HSE06+D3 gives a 2D form of 3R-indium monoselenide (2L) an avg. NN distance r$_{NN}$ of 2.640 Å, a thickness d from the bottommost to the topmost atom of 13.87 Å and an average layer spacing d$_{avg}$ of 8.573 Å.
DFT (r2SCAN) gives Cu$_{\mathrm{i}}^{0}$ in indium gallium nitride (In$_2$Ga$_3$N$_5$) [I$\bar{4}$m2] (50-site supercell, all Δμ = 0 relative to the elemental phases) a defect formation enthalpy ΔH$_f$ of 3.81 eV.
DFT-PBEsol gives Ga$_4$InPSb$_4$ (11$\bar{2}$0) [R3m] (film thickness 4.3 Å) a surface energy of 0.41 J/m2.
r2SCAN+rVV10 gives a neutral Se vacancy (site 1 of 4) in Mn3Se4Te2 [P3m1] (36-atom cell) a density of states N(E) averaged over approximately E$_F$ ± 0.4 eV of 0.332 states/eV per atom, a spin polarization near the Fermi level of 73.25 %, a net μ$_{spin}$ per cell of 38.7 Bohr magnetons and a maximum local spin moment of 3.858 Bohr magnetons.